formula  symmetry  system  method  remark  result
Ni3Pt  #194  -  HSE12s  doubtful: the cell isn't fully relaxed  calculated energy gap 0.00 eV
Sb2SSe2  #8  -  LDA  -  volume per atom 24.6 Å3/atom
beta-tungsten diphosphide  -  substitutional Li impurity at the W site, with 8.33% lithium  r2SCAN  -  lattice parameter a 3.171 Å; cell parameter along the b axis 11.23 Å; length of lattice vector c 4.999 Å; mean distance between the dopant and its 7 nearest neighbours 2.532 Å; relative variation of the volume per atom 0.364 %
Cd4HgSSe4 (100)  #44  8.6 Å thin film  HSE06  -  surface energy γ 0.29 J m-2
scandium nickel borocarbide  -  slab cut parallel to the (100) plane, ca. 8 Å thick, in the ordered crystal's own setting  PBEsol  -  work function φ 4.46 eV
YNpSb2  #123  substitutional La impurity at the Np site, 1/8 substitution  MACE-MPA-0 (machine-learned potential)  -  substitution energy -2.08 eV
TiMo2Si2C5  #160  neutral vacancy on the Si sublattice (site 1 of 2), 40-atom supercell, elemental reference states  HSE06  doubtful: it includes the strain energy of another functional's geometry  defect formation energy 6.00 eV
LaFeSi2  R-3m  (11-20) surface, 3.9 Å film  PBEsol  -  near-Fermi-level density of states (DOS, window half-width ≈ 0.2 eV) 0.884 states/eV per atom; spin polarisation of the electronic states near the Fermi level -39.67 %; max. atomic spin moment ms 2.094 Bohr magnetons